Simulation summary

[HSE06 on r2SCAN geometries] non-crystalline In–Ga–Zn oxide with [In]:[Ga]:[Zn] = 3:1:2, In atom (bonded to 5 O at 2.01 to 2.59 Å), pristine, quenched model 2 (remark: such values missed their lab check, which had only other elements; a learned potential made the glass): quadrupole coupling C_Q of ¹¹⁵In = -344 MHz
[ωB97X-D3(BJ)] gaseous Co(HCOO)Cp: dipole moment = 0.90 D
[transition-state theory on rev-vdW-DF2//r2SCAN+rVV10] amorphous Si3N4 with 4.3 NH2 and 4.3 NH per nm², (cyclopentadienyl)tris(dimethylamido)hafnium adsorbed on a full inhibitor layer of benzenethiol (bound by PhSH + NH2* → C6H5S* + NH3; 3.4 per nm²), less one molecule per cell,, 1.16 nm² cell, gas at 10 Pa (remark: not checked against measurements; one patch of a glass that a learned potential made; the slab has a lower form; with estimated vibrations): log10 of the equilibrium fractional coverage by the intact molecule, ignoring reactions (250 °C) = -8.6
[B2GP-PLYP-D3(BJ)//ωB97X-D3(BJ)] gas-phase dissociative ionization e⁻ + SnCl3(NHtBu) → SnCl2(NHtBu)⁺ + Cl + 2 e⁻ (remark: not checked against measurements): thermochemical threshold energy at 0 K = 11.16 eV
[r2SCAN+rVV10] SiCO glass without hydrogen (carbon content 9 at.%, represented by Si₄₂C₁₀O₆₄), one triplet O2 molecule, at one cell's bottleneck, in a ring of 7 Si and 7 O atoms, centred 2.36 Å from the nearest atom of the undisturbed glass, closest contact O to O 2.48 Å, at the transition state (remark: the glass is a bond-switching model; the search can miss sites where the gas takes an electron or reacts): Bader charge of the molecule = -0.04 e, share of the free molecule's spin that stays on it = 0.98, bond length in the molecule = 1.225 Å, largest displacement of an atom of the glass = 0.20 Å, strain energy of the glass = 0.17 eV
[optB88-vdW] atomic F adsorbed on bare C54-TiSi2(001), at an adsorbate coverage of 0.64 per square nanometre (remark: not checked against measurements; the thin slab distorts; the surface is metastable, as it has a lower form): adsorption energy (negative if bound) = -5.81 eV, adsorption energy (against half a free F2 molecule) = -4.70 eV
[LAK ΔSCF on r2SCAN geometries] amorphous InGaZnO4 (cooled at 270 K/ps), O atom (of a hydroxyl; neighbours Ga at 1.96 Å (which has 5 O), Ga at 1.99 Å (5 O); H at 0.982 Å; 0.98 Å from the defect) at interstitial H (charge -1; as a hydroxyl; nearest metals Ga at 2.6 Å, Zn at 2.6 Å, Ga at 2.7 Å, Zn at 2.7 Å and In at 3.0 Å) (remark: a learned potential made the glass; it may ionize in a larger cell; metals trap two of the electrons, and in HSE06 such forms are almost never as stable as charge +1; includes a lasting rearrangement of the glass; without the cell's charged background, about 0.2 eV higher per unit of positive charge): core-level O 1s binding-energy shift (relative to its element's mean in the defect-free film) = 1.04 eV
[r2SCAN+rVV10+SOC] C atom at an interstitial site inside a suspended 1T-SnS₂ monolayer (remark: the same atoms are lower as another defect; such values missed their lab check): transition level above valence band (-1/-2) = 2.62 eV, transition level below conduction band (-1/-2) = -0.66 eV, transition level relative to the vacuum level (-1/-2) = -4.49 eV
[RPBE] a 3-atom Co cluster on Ir(111), lowest form found, unreacted with the surface (remark: the same calculation in r2SCAN+rVV10 missed its lab check): binding energy per atom against isolated adatoms (positive if bound) = 0.31 eV, energy to detach one atom as an isolated adatom = 0.73 eV, energy per atom relative to the bulk metal = 0.61 eV, binding energy per atom against free atoms (positive if bound) = 3.74 eV
[RPBE//rev-vdW-DF2] dissociation step SiC(CH₃)(NCH₃)₂(ad) → MeC(NMe)2(ad) + Si(ad) on Ru(101̄1), Me-amd: N,N'-dimethylacetamidinate: activation barrier from the adsorbed reactant = 0.05 eV
[unimolecular rate theory on r2SCAN-D4//PBE0-D3(BJ)] gaseous CH3CH(CH3)OH, partial pressure 10 Pa in 100 Pa of N₂ (remark: the same calculation in ωB97M-V missed its lab check on main-group rates): log10 of the total one-step unimolecular decomposition rate in s⁻¹ (100 °C) = -21.4, log10 of the total one-step unimolecular decomposition rate in s⁻¹ (200 °C) = -14.0, log10 of the total one-step unimolecular decomposition rate in s⁻¹ (300 °C) = -9.2, log10 of the total one-step unimolecular decomposition rate in s⁻¹ (400 °C) = -5.6, temperature at which the total one-step unimolecular decomposition rate reaches 0.01 s⁻¹ = 530 °C
[r2SCAN+rVV10//rev-vdW-DF2] dissociation of adsorbed SiF₂N(CH₃)₂ into adsorbed SiFN(CH₃)₂ and an adsorbed F atom on Ni-terminated δ-Ni₂Si(100) (axes b < a < c) (remark: the same calculation in rev-vdW-DF2 missed its lab check): activation barrier from the adsorbed reactant = 1.12 eV
[transition-state theory on optB88-vdW//r2SCAN+rVV10] bare TiN(100), reaction MoCl5 → MoCl4* + Cl* at a full inhibitor layer of aniline (bound by aniline → C6H6N* + ½ H2; 4.5 per nm²), less one molecule per cell,, 1.78 nm² cell, gas at 10 Pa (remark: not checked against measurements; from a constrained structure, not a true saddle; the adsorbed precursor is ionized, so this holds only at about one per cell; the top may be a constrained point on the way into the layer; with estimated vibrations): log10 of the net rate per site in s⁻¹, ignoring competing reactions (250 °C) = 4.1, log10 of the net rate per site in s⁻¹, ignoring competing reactions (400 °C) = 4.1, log10 of the net rate per site in s⁻¹, ignoring competing reactions (550 °C) = 4.0
[B2GP-PLYP-D3(BJ)//ωB97X-D3(BJ)] gaseous Zr(NMe2)(OH), name: (dimethylamido)(hydroxo)zirconium (remark: not checked against measurements; spin-contaminated): anion vertical detachment energy = 0.52 eV
[r²SCAN] amorphous In-Ga-Zn oxide (In:Ga:Zn = 4:1:1), O atom (bonded to 4 In; 2.99 Å from the defect) at an O vacancy (charge 0; the missing O was bonded to 3 In and 1 Zn; nearest metals Zn at 1.9 Å, In at 2.0 Å, In at 2.1 Å, In at 2.3 Å and In at 3.7 Å) (remark: such values missed their lab check; a learned potential made the glass; it may ionize in a larger cell): quadrupole coupling C_Q of ¹⁷O = 1.46 MHz, field-gradient asymmetry η = 0.78
[a collision-limit estimate on ωB97M(2)//PBE0-D3(BJ)] the gas-phase reaction LaCl2(NiPr2) → LaCl2 + NiPr2 (remark: not checked against measurements): log10 of an upper bound on the high-pressure rate constant in s⁻¹ (200 °C) = -21.9, log10 of an upper bound on the high-pressure rate constant in s⁻¹ (300 °C) = -14.7, log10 of an upper bound on the high-pressure rate constant in s⁻¹ (400 °C) = -9.6
[ωB97M-V//ωB97X-D3(BJ)] gas-phase protolysis MoH2Cp2 + CH3OH → MoH2(CH3O)Cp + CpH (remark: this method missed its lab check on transition metals' reaction enthalpies): reaction enthalpy at 298 K = 143.0 kJ/mol, Gibbs energy of reaction at 100 °C and 1 bar = 128.8 kJ/mol, Gibbs energy of reaction at 200 °C and 1 bar = 125.7 kJ/mol, Gibbs energy of reaction at 300 °C and 1 bar = 122.6 kJ/mol, Gibbs energy of reaction at 400 °C and 1 bar = 119.7 kJ/mol
[PBEsol + Boltzmann transport with a constant relaxation time] MgZn2-type Ru₂Sc, at the r2SCAN equilibrium geometry (remark: the same calculation in r2SCAN missed its lab check on Hall coefficients for a constant mean free path; a component's sign depends on the scattering that is assumed; so anisotropic that a polycrystal's value can lie far from the mean): ordinary weak-field Hall coefficient at 295 K (negative if electron-like) (field along a) = 2.29 ×10⁻¹⁰ m³/C, ordinary weak-field Hall coefficient at 295 K (negative if electron-like) (field along c) = 2.62 ×10⁻¹⁰ m³/C, ordinary weak-field Hall coefficient at 295 K (negative if electron-like) (averaged over directions) = 2.40 ×10⁻¹⁰ m³/C
[HSE06 on r2SCAN geometries] amorphous In-Ga-Zn oxide (In:Ga:Zn = 3:1:1), O atom (bonded to 4 In; 3.93 Å from the defect) at an O vacancy holding one H (charge +1; as H on metal; the missing O was bonded to 3 In; nearest metals In at 2.0 Å, In at 2.1 Å, In at 2.2 Å, In at 3.2 Å and Ga at 3.6 Å) (remark: such values missed their lab check; a learned potential made the glass): quadrupole coupling C_Q of ¹⁷O = 2.67 MHz
[LAK on r2SCAN geometries] non-crystalline In–Ga–Zn oxide with [In]:[Ga]:[Zn] = 4:2:3, O atom (bonded to 1 In and 3 Zn; 3.74 Å from the defect) at an O vacancy holding one H (charge -1; as H on metal; the missing O was bonded to 1 In, 1 Ga and 2 Zn; nearest metals Zn at 1.6 Å, In at 2.0 Å, In at 2.2 Å, Zn at 2.3 Å and Ga at 3.0 Å) (remark: such values missed their lab check; a learned potential made the glass; it may ionize in a larger cell; metals trap two of the electrons, and in HSE06 such forms are almost never as stable as charge +1): quadrupole coupling C_Q of ¹⁷O = -3.13 MHz
[rev-vdW-DF2] CH on P's site in free-standing monolayer phosphorene: most stable charge with Fermi level in mid gap = 0.00 e
[harmonic transition-state theory on optB88-vdW//rev-vdW-DF2] surface reaction between N(CH₃)₂* and CH₃OH* giving HN(CH₃)₂* and CH₃O* on molybdenum (321) (remark: the same calculation in rev-vdW-DF2 missed its lab check on barriers): log10 of the forward rate constant in s⁻¹ (200 °C, per site at unit coverages) = 7.7, log10 of the forward rate constant in s⁻¹ (300 °C, per site at unit coverages) = 8.6, log10 of the forward rate constant in s⁻¹ (400 °C, per site at unit coverages) = 9.2, log10 of the backward rate constant in s⁻¹ (300 °C, per site at unit coverages) = 3.7
[HSE06 on r2SCAN+rVV10 geometries] 180° DW on (112̄0) in wurtzite-type SiC, armchair-type inversion domain boundary, (0001) biaxial strain -2% (remark: not checked against measurements; small changes of the gap are unreliable): theoretical band gap (of a single domain, on the supercell's k-mesh) = 2.90 eV, theoretical band gap (with the walls, on the supercell's k-mesh) = 3.08 eV, valence band edge relative to a single domain's = -0.04 eV, conduction band edge relative to a single domain's = 0.14 eV
[transition-state theory on PBEsol with r2SCAN+rVV10's prefactor] single Rh atom adsorbed on Rh(100) (remark: the same calculation in r2SCAN+rVV10 missed its lab check on barriers): rate per path of hopping in the easiest direction (25 °C) = 2.1e-05 s⁻¹, rate per path of hopping in the easiest direction (100 °C) = 0.057 s⁻¹, rate per path of hopping in the easiest direction (250 °C) = 480 s⁻¹, rate per path of hopping in the easiest direction (400 °C) = 71000 s⁻¹